[HSE12s] Ru2Co2NiAl5 (Amm2), (010) surface, 8.1 Å film: theoretical E_g = 0.0 eV
[DFT-HSE06] tetragonal CoFeMnPd (P4mm): theoretical E_g = 0.0 eV
[HSE12] (10-10) hexagonal GaHf2N surface (P6_3/mmc), thickness t = 8.3 Å: theoretical E_g = 0.0 eV
[DFT-HSE06] Ag5Mg4Zn, (110) surface slab, roughly 9 Å in thickness, outermost Mg sites occupied by Al: theoretical E_g = 0.0 eV
[HSE03] cubic AgBiIn (F-43m): theoretical E_g = 0.0 eV
[HSE12s] (100) tetragonal CaGeIr2Ti surface (I-4m2), thickness t = 6.0 Å: theoretical E_g = 0.0 eV
[MS1] CsKSr2Bi2 (P4mm): theoretical E_g = 0.9 eV
[DFT-HSE06] (111) cubic IrRh3 surface (Pm-3m), thickness t = 8.8 Å: theoretical E_g = 0.0 eV